crystal  space group  case  functional  result
TlRuO3  R-3c  -  DFT-r2SCAN  formation energy per atom -1.1 eV atom⁻¹
NaLiTiO3  C2/m, no. 12  -  DFT-r2SCAN  volume 10 Å³/atom
FeRhO3  R3c  -  DFT-r2SCAN  net magnetic moment μ 0.0 μB/atom
PbC6ClF  P-1, no. 2  -  r2SCAN+rVV10  B0 83 GPa
ZrNi3  P63/mmc  -  DFT-r2SCAN  volume 13 Å³/atom
Pt2NiAl  Fm-3m  -  DFT-r2SCAN  maximum local moment m_max 0.53 Bohr magnetons; saturation magnetic polarisation Js 0.09 T; absolute spin polarisation at the Fermi level 44 %; E(lowest non-FM order) − E(FM) 6 meV per magnetic atom
HfAs  P63/mmc, no. 194  -  DFT-PBE  formation energy per atom -1.0 eV atom⁻¹
Be4OF6  C2, no. 5  -  DD-r2SCANH  calculated band gap 14.2 eV
Li3MnF6  C2/m, no. 12  -  r2SCAN+U  volume 10 Å³/atom
YCrO4  I41/amd  -  DFT-HSE06  HSE06 band gap reduction on ferromagnetic spin alignment 0.20 eV; Eg (HSE06, FM) 1.98 eV
bismuth dioxide  C2/c, no. 15  gap: HSE06, wavelength: 589, thickness: 500  r2SCAN with independent particles and HSE06's gap, at 589 nm  refractive index at 589 nm (for photon energies below the direct gap) 2.76; birefringence at 589 nm (if below the direct band gap) 0.189
Cs2PtO2  I4/mmm, no. 139  -  r2SCAN+rVV10  volume 27 Å³/atom